Computed values

compound  symmetry  case  experiment  theory  remark  result
rhombohedral ZnTiMoO₆  R3  -  -  hybrid DFT (HSE06)  -  average volume per atom 11.8 Å^3/atom
orthorhombic InGeSiP  Pmn2₁  -  -  r2SCAN+rVV10  -  formation energy -0.14 eV atom⁻¹
trigonal Y₃Te₂Se  P3̄m1  -  -  DFT (r2SCAN)  -  bulk elastic modulus 70 GPa
monoclinic Ti₅B₁₂O₂₆  C2  -  -  r2SCAN+U  -  calculated minimum direct band gap 1.46 eV
cubic AcN  Fm3̄m  -  -  hybrid DFT (HSE06)  -  average volume per atom 20.9 Å^3/atom
monoclinic Sc₃SeS₃  Cm  -  -  DFT (r2SCAN)  -  majority-minus-minority spin polarisation of the current 0.00 %; minimum directional plasma frequency 0.89 eV; intraband plasma frequency maximised over crystal directions 2.82 eV; resistivity–mean free path product 36.5 10⁻¹⁶ Ω m²; ρ0λ along the optimal transport axis 20.1 10⁻¹⁶ Ω m²; ρ0λ along the worst transport axis 169.3 10⁻¹⁶ Ω m²
monoclinic AgGaSi₂As₂P₂  C2  carriers: holes  -  a model fitted to full electron-phonon transport (PBEsol, on bands fitted to HSE06's, with spin-orbit coupling)  -  peak thermoelectric power factor for hole doping 12 μW/(cm K²)
tetragonal CoMnSe₂  P4̄m2  -  -  DFT (r2SCAN)  -  maximum atomic magnetic moment μ_max 4.19 μ_B; Js 0.00 T; E(lowest non-FM order) − E(FM) -189 meV per magnetic atom
AgSbTe3  R3m  -  -  PBEsol with the coupling to phonons  -  γ 12.43 mJ/(mol K²)
ZnTiN2  Pna21  gap: HSE06, wavelength: 248, period: 100, width: 30, height: 150  -  an index that was given by hand  with an index that was given by hand  wire-grid PER at 248 nm 48.0 dB; wire-grid transmission for the passed polarisation at 248 nm 42 %; n_film(248 nm) 2.73; optical constant k of the film at 248 nm 1.50
CaTi3N4  R-3m  -  -  DFT (r2SCAN)  -  bulk elastic modulus 238 GPa
BaZnCl2F2  Cmc21  -  -  TASK  -  calculated offset of the lowest direct gap above the band gap from the TASK meta-GGA 0.20 eV
rock-salt ZrN  -  -  shear modulus 153 GPa (rock salt, average shear modulus), Young's modulus 510 GPa (fcc)  DFT (PBEsol)  -  modulus of rigidity (G) 161 GPa; elastic modulus (E) 404 GPa
tetragonal Ta₃B₂(211)  P4/mbm  -  -  DFT (r2SCAN)  -  surface energy σ 3.44 J m⁻²
hexagonal Ti₂Nb₂V₃Zn₅  P6̄m2  -  -  anisotropic Eliashberg theory in PBEsol  -  Tc (aniso. Eliashberg) 0.9 K
triclinic LiMoO₂  P1̄  temperature: 900, bands: hse06, carriers: electrons, doping: 19  -  strained cells' levels (r2SCAN, without spin-orbit coupling)  -  electron deformation potential 2.6 eV
BeIrSbTe2  Pca21  -  -  r2SCAN+rVV10  -  modulus of rigidity (G) 67 GPa; elastic modulus (E) 164 GPa
orthorhombic Ba₂MoO₄  Immm  -  -  r2SCAN+U  -  modulus of rigidity (G) 60 GPa; elastic modulus (E) 154 GPa
rhombohedral AuRhO₂  R3̄m  -  -  DFT (r2SCAN)  -  average volume per atom 12.7 Å^3/atom
HfZrAu6  Pmm2  -  -  revTPSS  -  net spin moment 0.00 μ_B/atom
tetragonal In₂AlSb₃  I4̄m2  -  -  r2SCAN+rVV10  -  average volume per atom 32.7 Å^3/atom
pyrite-type GeN₂  Pa3̄  -  -  DFT (r2SCAN)  -  lattice thermal conductivity along the a axis at 300 K from the Boltzmann transport equation with r2SCAN 77.24 W m⁻¹ K⁻¹; b-axis κl at T = 300 K obtained by solving the BTE with the r²SCAN functional 77.24 W m⁻¹ K⁻¹; c-axis lattice thermal conductivity at 300 K from the Boltzmann transport equation with r2SCAN 77.24 W m⁻¹ K⁻¹; cutoff MFP giving half of the total lattice thermal conductivity at 300 K by the BTE with the r2SCAN meta-GGA 396.4 nm; isotopically pure average lattice thermal conductivity at 300 K (r2SCAN, BTE) 85.59 W m⁻¹ K⁻¹; 4-phonon to total scattering rate ratio for heat-carrying modes (phonon BTE, r2SCAN, 300 K) 1.7 %
hexagonal NaMgP  P6₃mc  -  -  DFT (r2SCAN)  -  formation energy -0.67 eV atom⁻¹
monoclinic RbInSn₃Ge₂  Pc  -  -  DFT (r2SCAN)  -  density 5.23 g/cc; E_coh per atom 3.05 eV atom⁻¹
tetragonal W₂IrAl₂(112)  I4/mmm  -  -  DFT (r2SCAN)  -  surface energy σ 2.37 J m⁻²
stannite Cu₂ZnSiTe₄(101)  -  -  -  DFT (r2SCAN)  -  surface energy σ 0.42 J m⁻²
MnCN2  P63/mmc  -  -  DFT (r2SCAN)  -  formation energy -0.31 eV atom⁻¹
trigonal Li₂V₃Se₄  P3̄m1  -  -  DFT (r2SCAN)  -  net spin moment 0.00 μ_B/atom
2H delafossite YCuO₂  -  temperature: 300  -  r2SCAN+U  -  lattice thermal conductivity along the most conductive direction at 300 K (BTE, r2SCAN+U) 29.64 W m⁻¹ K⁻¹; average lattice thermal conductivity of the isotopically pure crystal at 300 K (BTE, r2SCAN+U) 24.30 W m⁻¹ K⁻¹; r2SCAN+U BTE 4ph share of heat-carrying phonon scattering at T = 300 K 11.2 %; MFP above which phonons contribute half of κL at 300 K from the Boltzmann transport equation with r²SCAN+U 196.9 nm; lattice thermal conductivity along the a axis at 300 K from the Boltzmann transport equation with r2SCAN+U 20.95 W m⁻¹ K⁻¹; b-axis lattice thermal conductivity κl at T = 300 K from Boltzmann transport theory at the r²SCAN+U level 20.95 W m⁻¹ K⁻¹
orthorhombic ScCoB₂  Pnma  -  -  DFT (r2SCAN)  -  net spin moment 0.00 μ_B/atom
half-Heusler LaPtBi  -  -  -  DFT (r2SCAN)  -  net spin moment 0.00 μ_B/atom
triclinic Cs₃(P₂O₂F₁₀)(PF₆)  P1̄  (111̄) surface  -  r2SCAN+rVV10  -  surface energy σ 0.22 J m⁻²